DFT results

r2SCAN+rVV10 run on clean (110) surface of molybdenum, C atom (bonded to O and 2 C, and to Mo of the surface; C-O 1.40 Å, C-C 1.46 to 1.51 Å, C-surface Mo 2.22 Å; one of 2 alike) of intact adsorbed Ru(acac)3, surface concentration Γ = 0.65 nm⁻² (remark: partly dissociated, with a bond stretched by over 18%; at best metastable, as a reacted form is lower) finished: vertical distance above the highest heavy atom of the adsorbate-free surface = 2.2 Å
r2SCAN meta-GGA run on polar orthorhombic (Pca21) HfO2 with Ba on 6.25% of the cation sites and compensating vacancies on 3.12% of the O sites, (001) film with εxx = εyy = -2% in the film plane, one quasirandom Hf30Ba2O62 supercell, monodomain, index 1 for the long axis, index 3 for the polarization direction relative to fluorite (remark: not checked against measurements) finished: piezoelectric constant e33 = -0.77 C/m², piezoelectric constant e31 = -1.05 C/m², piezoelectric constant e32 = -1.73 C/m², piezoelectric constant e15 = -0.14 C/m², piezoelectric constant e24 = 0.55 C/m²